Task: estimate the HSE06 ΔSCF on r2SCAN+rVV10 geometries result for an N atom (in a molecule with no bond to the surface; bonded to 2 C and Si; accepting an H bond from O; one of 2 alike) of intact adsorbed SiH2(NMe2)2 on (101) face of alpha-cristobalite SiO$_{2}$ carrying 4.9 hydroxyls per square nanometre as single silanols (θ = 0.61 nm⁻²) (remark: its lab check passed, but had no case like this).
Answer: BE(N 1s) relative to E$_{vac}$ of the surface prior to adsorption (single-line experimental calibration) 404.72 eV

Task: estimate the HSE06 ΔSCF on r2SCAN+rVV10 geometries result for an N atom (bonded to H, N and C) of intact adsorbed benzotriazole on fluorinated monoclinic HfO$_{2}$($\bar{1}$11) surface (18.3 F/nm²) (θ = 0.76 nm⁻²) (remark: its lab check passed, but had no case like this; the surface is metastable, as it has a lower form; a bond of the surface opens).
Answer: BE(N 1s) relative to E$_{vac}$ of the surface prior to adsorption (single-line experimental calibration) 408.59 eV